First-principles data

With PBE, we obtain for La2ScAlO6 (P4/mmm) (remark: doubtful: it includes the strain energy of another functional's geometry) a formation energy of -3.38 eV per atom.

Calculations on Fe₂CoPd (Cmmm) with PBEsol (remark: doubtful) yield a lattice constant b of 7.188 Å.